First-principles data

formula, symmetry, case, method, result
Fe5Co4Ge, C2/m, (010) surface, r²SCAN, E_surf 2.41 J/m²
Sr2Rh5B4, Fmmm, -, r²SCAN, formation enthalpy -0.64 eV per atom
RePd, P4/mmm, (110) surface, r²SCAN, workfunction 4.89 eV
MgCd7O8, P3m1, -, r²SCAN, volume per atom 15.6 Å^3/atom